Simulation summary

When the W_Cu–P_Cu defect pair in Cu in Fm-3m, #225 (supercell size: 108 sites) is calculated with DFT (r2SCAN) (remark: not checked against measurements; only an order of magnitude, with no vibrational entropy), the log10 of the equilibrium association constant K = [XY]/([X][Y]) in dilute solution at 100 °C (pair and free-solute concentrations per host atom) is 6.2 and the log10 of the equilibrium association constant K = [XY]/([X][Y]) in dilute solution at 400 °C (pair and free-solute concentrations per host atom) is 3.9. We ran DFT (PBEsol) on the band of the C-H stretch of CH3 bonded to N (the 5th highest in wavenumber of 5 such; one mode per cell) at the reacting site after the step Hf(NMe2)4 → Hf(NMe2)3* + NMe2* on pristine Ru(0001) slab (1.0 nm² supercell) (remark: not checked against measurements; the product may have lower forms) and found that its IR intensity per cell from the dynamic dipole normal to the surface is 0.0 km/mol.